First-principles data

Compound; Space group; Method; Shear modulus [GPa]; Young's modulus [GPa]; Poisson ratio; Density [g/cm³]; Hydrostatic bulk modulus [GPa]; Universal anisotropy index
Nb4Rh3Pt2; C2/m; DFT (r2SCAN); 93.2; 248; 0.33; 12.6; 240; 1.1
BaAl2Te4; I422; r2SCAN+rVV10; 16.9; 42.0; 0.24; 4.74; 26.4; 0.37